DFT results

## Mg2ZnO3 (space group Cmcm)
PET-OMat-S (machine-learned potential) results
Tr(κL)/3 at 300 K: 12.07 W/m·K
κl,avg (300 K, no isotope scattering): 12.26 W/m·K